When ThCr2Si2-type LaCo2Si2 is calculated with r²SCAN+DMFT at 600 K with a fixed double counting, the magnetic-ion contribution to the states at the poorer edge of the DMFT gap (0 if there is no gap or a wide band sets it) is 0.00 %.